Computed values

| Compound | Space group | Functional | Remark | ΔE vs. I-42m order [meV per atom] |
|---|---|---|---|---|
| Ga4GeSb2Te | Cm | optB88-vdW | doubtful: it includes the strain energy of another functional's geometry | 23.35 |